## YRuGa (P-6m2)
r²SCAN results
density of states within about 0.4 eV of the Fermi level: 0.610 states/eV per atom

## MgZn2Te3 (1 1 0) (Cmc2_1), 12.8 Å thick
r²SCAN results
electron affinity: 3.15 eV

## K2Au4AsPSe8 (P222)
PBEsol+D3 results
remark: doubtful: it includes the strain energy of another functional's geometry
formation energy: -0.16 eV per atom

## ScRh4 (1 1 0) (I4/m), 4.3 Å thick
SCAN+rVV10 results
density of states within about 0.2 eV of the Fermi level: 1.355 states/eV per atom

## Ti2Au3 (1 0 0) (P4/nmm), 6.7 Å thick
PBEsol+DMFT results
largest lasting moment of a d shell in the paramagnet: 1.202 μB
largest instantaneous moment of a d shell: 1.953 μB
mass enhancement of the quasiparticles: 1.794

## NaAl23N24 (R3)
r²SCAN results
largest spin moment on one atom: 0.469 μB

## CsScCdBr6 (P312), (11-20) surface, 10.5 Å film
HSE results
ionization potential: 7.62 eV

## Sc2PtPd, (110) slab, ≈9 Å thick, Pd → Ni substitution at the outermost Pd sites
GGA-PBEsol results
density of states within about 0.2 eV of the Fermi level: 0.587 states/eV per atom

## LaPt3B (P4mm)
GGA-PBEsol results
bulk modulus: 186 GPa

## Zn3Se2Te (0 1 0) (Cc), 18.4 Å thick
GGA-PBEsol results
ionization potential: 5.43 eV

## Ni2Zn3Ge (Fd-3m), platinum atom occupying a nickel lattice site, 1 out of 8
LDA results
density of states within about 0.4 eV of the Fermi level: 0.330 states/eV per atom

## Ag4Zn (C2/m), copper atom occupying a zinc lattice site, 1 out of 7
HSE results
density of states within about 0.4 eV of the Fermi level: 0.234 states/eV per atom

## LaZrTe3 (C2/m), (100) surface, 12.6 Å film
r²SCAN results
density of states within about 0.2 eV of the Fermi level: 0.648 states/eV per atom

## Hf4Ir3Cu (Pmm2), manganese atom occupying a copper lattice site, 1 out of 4
r²SCAN results
lattice constant a: 3.148 Å
lattice constant b: 4.413 Å
lattice constant c: 10.13 Å
mean distance from the doped site to its 11 nearest neighbours: 2.811 Å
change in volume per atom: -0.501 %

## Mn6SiGe3 (R3m)
SCAN+rVV10 results
net magnetic moment: 1.58 μB per atom

## ZrCl2I2 (P2/c), selenium atom occupying a chlorine lattice site, 1 out of 12
r2SCAN+rVV10 results
net spin moment of the cell: 1 μB
largest spin moment on one atom: 0.430 μB

## In3Ga3SSe5 (Cm)
HISS results
calculated band gap: 1.92 eV

## InB2P2As (P3m1)
r2SCAN+SOC results
density of states within about 0.4 eV of the Fermi level: 0.126 states/eV per atom

## Ti2Ga (0 0 1) (Cmcm), 4.5 Å thick
mBEEF results
work function: 4.45 eV

## TaNb2Co9, (0001) slab, approximately 12 Å thick, indexed in the ordered unit cell, with Al on the outermost Co sites
GGA-PBEsol results
work function: 4.31 eV

## La2IrNi4Sb3 (P-4m2), tin atom occupying an antimony lattice site (4-fold site), with 8.33% tin
LDA results
density of states within about 0.4 eV of the Fermi level: 0.893 states/eV per atom

## Sc6As5Se (C2/m)
HSE results
formation energy: -1.68 eV per atom

## Zr3TaC2N2 (R-3m), neutral nitrogen-on-carbon antisite defect, supercell of 32 atoms
r2SCAN+SOC results
density of states within about 0.4 eV of the Fermi level: 0.290 states/eV per atom

## rutile titania
r2SCAN+D3(BJ) results
calculated band gap: 2.22 eV
experimental value: band gap 3.1 eV (rutile, nominal reported gap)